{"formula": "bare hexagonal La2O3(0001)", "case": "etch step CHF3(g) → CHF2 (on 1 La and 1 O) + F (on 3 La), with the surface's La-O formed (CHF3 breaking its C-F bond), 1.20 nm² cell", "xc": "transition-state theory on r²SCAN+rVV10", "remark": "not checked against measurements; a lower path may exist", "log10(r/s⁻¹) for barrier crossing per vacant site from the gas at 1 Torr and 25 °C": -27.9, "log10(r/s⁻¹) for barrier crossing per vacant site from the gas at 1 Torr and 250 °C": -15.2, "log10(r/s⁻¹) for barrier crossing per vacant site from the gas at 1 Torr and 600 °C": -8.2, "decadic logarithm of the barrier-crossing rate constant in s⁻¹ from the adsorbed state at 25 °C": -22.2, "decadic logarithm of the barrier-crossing rate constant in s⁻¹ from the adsorbed state at 250 °C": -7.2, "decadic logarithm of the barrier-crossing rate constant in s⁻¹ from the adsorbed state at 600 °C": 0.9}
{"formula": "boron phosphide stacked AbA Ca on MoSSe whose Se, Mo and S planes run from the bottom up", "case": "sites lettered from the bottom, anions in capitals, strained to a common lattice", "xc": "optB86b-vdW", "remark": "not checked against measurements", "valence band edge referenced to the upper vacuum level [eV]": -5.329, "conduction band edge with respect to the vacuum level above the slab [eV]": -4.351}